1. In2O3 (amorphous), reaction In-O + CH3OH → In-OCH3 + H-O of one molecule with one In-O bond, at one 2.05 Å bond picked as typical, with the attacked In bonded to 6 O, and the leaving O to 3 In at angles of 102° and 130° to the bond, before the molecule comes: r2SCAN+rVV10 (remark: a learned potential made the glass) Bader charge on the attacked In atom 1.93 e, Bader charge on the leaving O atom -1.28 e